Simulation summary

When orthorhombic ordered Ba0.5Sr0.5InP in Imma, #74 is calculated with DFT-PBEsol, the mean distance from Ba to its 5 nearest neighbours is 3.121 Å.